According to r2SCAN meta-GGA, the Ti-Ta-Cr compound TiTaCr (Amm2) has a density of states at the Fermi energy including spin-orbit interaction of 0.59 per eV per atom and a cohesion energy calculated with SO coupling of 5.13 eV/atom.
According to r2SCAN meta-GGA, B1 Cs1 O11 P2 Zn4 (P2_1/m) has a Cs 5p electron count per atom (filled states) of 6.0, an occupied Cs 5p band centre relative to the VBM of -5.97 eV, a Zn 3d electron count per atom (filled states) of 9.9, an occupied Zn 3d band centre relative to the VBM of -4.01 eV, a B 2p electron count per atom (filled states) of 1.0 and an occupied B 2p band centre relative to the VBM of -4.49 eV.
At the r2SCAN+rVV10 level, C15H12F2O2 (P-1) shows a band gap pressure coefficient of -70.3 meV/GPa, a calculated V(dE_g/dV) of 0.85 eV, a calculated change in the smallest direct energy gap per unit volumetric strain of 1.00 eV and a bulk modulus under hydrostatic loading of 12.1 GPa.
According to r2SCAN meta-GGA, recoil-free γ-ray resonance absorption by iridium-193 in Hf-Fe-Ir compound Hf3FeIr2 (Cmmm) has a ⟨δ⟩ relative to Ir metal of 1.51 mm/s.
At the r2SCAN+U level, C1 Ce3 I5 (P-1) shows a density of states effective mass for electrons of 5.2 m_0, an effective density of states in the conduction band at 300 K of 3e+20 cm⁻³, an energy difference from the first conduction band to the next with the same spin of 0.02 eV, a hole effective mass mh* of 2.2 m_0, a m*_DOS,h of 2.6 m_0 and an effective density of states for holes at T = 300 K of 1.1e+20 cm⁻³.
According to r2SCAN+rVV10, PtP2O6F2 (P-3) has a bulk modulus B of 35 GPa.
According to r2SCAN + SOC, the strontium magnesium zinc oxide SrMg30ZnO32 (P4/mmm) has a valence-band spin splitting of 0.00 meV, a valence-band spin-splitting coefficient α of 0.00 eV Å, a spin splitting ΔCB of 0.00 meV and a conduction-band spin-splitting coefficient α of 0.00 eV Å.
At the r2SCAN meta-GGA level, the calcium nickel carbide Ca2Ni5C3 (P4/mbm) shows a closest C–C contact distance of 1.34 Å, a dNN(Ni–C) of 1.84 Å and a dNN(Ca–C) of 2.72 Å.
According to r2SCAN meta-GGA, the Ag-In-Sn compound Ag2InSn (Amm2) has a calculated band gap of 0.00 eV.
According to r2SCAN meta-GGA, ordered Ba0.75Sr0.25MoO4 (P1) has an energy offset between the first and second valence bands of 0.00 eV.
At the r2SCAN+rVV10 level, the thallium niobium oxide TlNbO3 (R-3) shows an electric field gradient Vzz at Tl of -4.09 ×10²¹ V/m², an asymmetry parameter of the electric field gradient at Tl of 0.00, an electric field gradient Vzz at Nb of 1.04 ×10²¹ V/m², an asymmetry parameter of the electric field gradient at Nb of 0.00, a magnitude of CQ(Nb) of 8.05 MHz and a highest pure quadrupole resonance frequency of niobium of 1.34 MHz.
At the HSE06 hybrid DFT level, FeCmTeO6 (P-31c) shows a calculated minimum vertical gap between the valence and conduction bands of 3.71 eV and a calculated E_gap with SO coupling of 3.19 eV.